GB diffusion of Au in the Σ5 (310)[001] symmetric tilt GB of fcc Rh | RPBE (remark: the same calculation in r2SCAN missed its lab check) | migration energy of the substitutional gold–rhodium vacancy complex along [001] 1.26 eV | migration energy of the substitutional gold–rhodium vacancy complex along [1-30] 1.24 eV
Au diffusion along the coincidence interface of Rh(111) with Al-terminated α-Al2O3(0001), matched at 3:1 surface cells, rotated by 30°, Al2O3 strained by -2.2% and -2.2% | PBEsol (remark: the same calculation in r2SCAN missed its lab check; an idealized interface; the cell's two interfaces act on each other across the thin layer) | migration energy of the substitutional gold–rhodium vacancy complex along [-101] 1.85 eV | migration energy of the substitutional gold–rhodium vacancy complex along [1-21] 1.85 eV